We ran DFT-r2SCAN on Ca2Au6Si3 (P-62m) and found that its distance between the nearest gold and silicon atoms is 2.41 Å and its distance between the nearest calcium and gold atoms is 3.06 Å.
We ran DFT-r2SCAN on SrZnP (Pnma) and found that its unscreened free-carrier plasma energy ħω_p is 2.28 eV, its lowest bare plasma energy over all polarisations is 1.26 eV, its lowest volume plasmon energy Ep is 13.00 eV, its percentage of solar radiation absorbed by an opaque slab is 68 %, its visible transmittance T_vis at a film thickness of 10 nm is 58 % and its spectral width of the hyperbolic regime is 0.00 eV.
We ran r2SCAN+U shifted to the HSE06 gap on CaLaTi2O6 (P2) and found that its refractive index n (λ → ∞) is 2.66, its ε∞ is 7.08, its 589 nm refractive index is 1.59, its zero-frequency electronic birefringence Δn(0) is 0.442, its optical birefringence at 589 nm is 0.835 and its threshold energy for direct absorption of 1 per micrometer is 1.13 eV.
When Y3TiGa12 (P4/mmm) is calculated with DFT-r2SCAN, the imaginary part of the dielectric constant due to interband transitions at 3 eV is 16 and the imaginary part of the dielectric constant due to interband transitions at 5 eV is 7.5.
We ran DFT-HSE06 on SrThNb2O8 (I-4) and found that its calculated E_gap is 5.61 eV.
We ran r2SCAN+rVV10 on TeS2 (C2) and found that its energy above the hull (EAH) is 52 meV per atom, its cohesive energy (E_coh) is 2.83 eV per atom, its crystal density is 3.94 g/cm³ and its formation energy E_f calculated with spin–orbit coupling (SOC) is 0.053 eV per atom.
We ran DFT-r2SCAN on BaMgInGa2 (I-4m2) and found that its colour parameter L* is 78, its CIELAB red-green coordinate a* is 1, its CIE 1976 b* coordinate is -4 and its C* is 4.
When Ba2MgRhO6 (Fm-3m) is calculated with DFT-r2SCAN, the incompressibility is 130 GPa.
When K4ZnO3 (P-1) is calculated with DFT-r2SCAN, the hole effective mass at 2° from the a axis is 6.6 m_e and the effective hole mass along a direction tilted 15° from the c axis is 42 m_e.
We ran DFT-r2SCAN on SrIrAs (I41md) and found that its V/N is 22.7 Å³ per atom.
When ErHg3 (P63/mmc) is calculated with DFT-r2SCAN, the N(EF) is 0.44 per eV per atom.
When BaCu2SnSe3S (P1) is calculated with r2SCAN+rVV10, the EFG Vzz (S) is 11.0 ×10²¹ V/m², the quadrupole asymmetry parameter for sulfur is 0.71, the magnitude of CQ(S) is 18.5 MHz and the highest-frequency S NQR line is 9.97 MHz.